Simulation summary

Compound; Functional; Remark; Result
BeTi gate on a-ZrO2; r²SCAN; a learned potential made the glass; "work function of the parted electrode 3.67 eV; unrelaxed work of separation 4.32 J/m²"
CuSi gate on a-ZrO2; r²SCAN; a learned potential made the glass; "work function of the parted electrode 4.68 eV; unrelaxed work of separation 1.44 J/m²"
CoRu gate on a-HfO2; r²SCAN; a learned potential made the glass; "work function of the parted electrode 4.47 eV; unrelaxed work of separation 1.97 J/m²"
zirconium gate on a-HfSiO4; r²SCAN; a learned potential made the glass; "work function of the parted electrode 3.30 eV; unrelaxed work of separation 2.71 J/m²"
Lu3Tc gate on a-ZrO2; r²SCAN; a learned potential made the glass; "work function of the parted electrode 3.20 eV; unrelaxed work of separation 4.47 J/m²"
Ca3Pt gate on a-HfO2; r²SCAN; a learned potential made the glass; work function of the parted electrode 2.78 eV
Sc3Mo gate on a-HfO2; r²SCAN; a learned potential made the glass; "work function of the parted electrode 3.08 eV; unrelaxed work of separation 3.79 J/m²"
HfNi on amorphous Al2O3; r²SCAN; a learned potential made the glass; "work function of the parted electrode 3.63 eV; unrelaxed work of separation 2.93 J/m²"
MgNi gate on a-Al2O3; r²SCAN; a learned potential made the glass; "work function of the parted electrode 3.30 eV; unrelaxed work of separation 1.61 J/m²"
Cu3Hf on amorphous Al2O3; r²SCAN; a learned potential made the glass; "work function of the parted electrode 3.97 eV; unrelaxed work of separation 1.80 J/m²"
Mn3Co gate on a-Al2O3; r²SCAN; a learned potential made the glass; "work function of the parted electrode 4.36 eV; unrelaxed work of separation 2.07 J/m²"
W3Mn gate on a-Al2O3; r²SCAN; a learned potential made the glass; "work function of the parted electrode 4.17 eV; unrelaxed work of separation 2.53 J/m²"